Simulation summary

| compound | space group | system | method | Bader charge on In for defect charge state q = 0 [e] |
|---|---|---|---|---|
| ordered AlSb0.75As0.25 | No. 215 | In_Al, ordered phase of the alloy | r²SCAN+rVV10 | 0.59 |